Calculated properties

compound	symmetry	system	functional	remark	result	measured
AuNi5	C2/m	at 16 GPa	hybrid DFT (HSE06)	-	density of states within about 0.2 eV of the Fermi level 0.249 states/eV per atom; spin polarisation near the Fermi level -22.22 %; largest spin moment on one atom 1.105 μB	-
Ba2AgAu4Sb3	P-4m2	+2.25% uniaxial strain along [110], other dimensions held	MVS	-	density of states within about 0.2 eV of the Fermi level 0.260 states/eV per atom	-
Y2Co3RuGe4	P-4m2	-	MS0	doubtful	density of states within about 0.2 eV of the Fermi level 0.430 states/eV per atom	-
CrFe2Rh	I4/mmm	-	DFT-PBEsol	doubtful	density of states within about 0.2 eV of the Fermi level 1.254 states/eV per atom; mean Fermi velocity 2.683 10⁵ m/s; spin polarisation near the Fermi level -3.14 %; shear modulus (Hill average) 114.8 GPa; Young's modulus (Hill average) 264.4 GPa; elastic constant C11 204.6 GPa	-
FeNi3	I4/mmm	-	HSEsol	-	density of states within about 0.2 eV of the Fermi level 0.314 states/eV per atom; spin polarisation near the Fermi level -35.21 %; largest spin moment on one atom 3.393 μB	FeNi3 (Cu3Au type (L1_2), Pm-3m): ordered moment 2.97 μB (for Fe, 298 K, neutron diffraction and magnetization)
TiPd2NiGe2	P-4m2	-	AM05	-	density of states within about 0.2 eV of the Fermi level 1.101 states/eV per atom	-
PtRh3Al	Imm2	-	HISS	-	density of states within about 0.2 eV of the Fermi level 0.342 states/eV per atom	-
ScTi2N3	P-3m1	on the lattice of ScHf2N3	rMS-RPBEl	-	density of states within about 0.2 eV of the Fermi level 0.371 states/eV per atom	-